DFT results

cubic Ti$_4$Cu$_3$YO$_{12}$ (space group #204), neutral oxygen-site vacancy (VO), O-rich regime by r²SCAN+U -> defect formation energy 4.23 eV
AlAsO4 (space group P-421m), neutral O vacancy, O-rich by r²SCAN -> defect formation energy 3.82 eV